Task: estimate the r2SCAN+rVV10 result for the etch step (*O)2Si(CH3)2 + HF(g) + H2O(g) → (*O)2SiF(CH3) + CH4(g) + H2O(g) (HF replacing CH3, with H2O as the proton's relay) on a-SiO2 with 4.1 Si-CH3 groups/nm² (Si site with initial bond lengths Si-O 1.64, 1.65 Å and Si-C 1.84, 1.85 Å, breaking the 1.85 Å bond, 1.45 nm² cell) (remark: one patch of a glass that a learned potential made; one site of one small amorphous model).
Answer: Si-F distance at the transition state (a bond that the reaction forms) 1.84 Å, O-H distance at the transition state (a bond that the reaction forms) 1.00 Å, C-H distance at the transition state (a bond that the reaction forms) 1.40 Å, F-H distance at the transition state (a bond that the reaction breaks) 1.58 Å, O-H distance at the transition state (a bond that the reaction breaks) 1.25 Å and Si-C distance at the transition state (a bond that the reaction breaks) 2.04 Å